Simulation summary

a free-standing (011) film of 5 cation layers cut from polar orthorhombic (Pmn21) HfO2, indexed on a 3.4 × 5.1 × 3.8 Å cell, in-plane lattice relaxed, with areas as cut, bare, faces named by its polarization as cut by LDA on r2SCAN+rVV10 geometries (remark: not checked against measurements) => energy of the parent bulk crystal relative to the bulk monoclinic (P21/c) phase 101.0 meV per cation
unsupported 2-cation-layer (010) slab cleaved from ferroelectric o-Hf$_{0.5}$Zr$_{0.5}$O$_2$ (Pca21), both faces modified, each with 2 × (2 F replacing one O) per 27 Å² cell, Hf and Zr occupying alternate planes, polar along c by one-shot HSE06 on r2SCAN+rVV10 orbitals and geometries (remark: not checked against measurements) => energy of the parent bulk crystal relative to the bulk monoclinic (P21/c) phase 66.1 meV per cation
a free-standing (001) film of 8 cation layers cut from non-polar orthorhombic (Pbcn) ZrO2, indexed on a 5.0 × 5.6 × 5.2 Å cell, bare by PBEsol on r2SCAN+rVV10 geometries (remark: not checked against measurements) => energy of the parent bulk crystal relative to the bulk monoclinic (P21/c) phase 159.5 meV per cation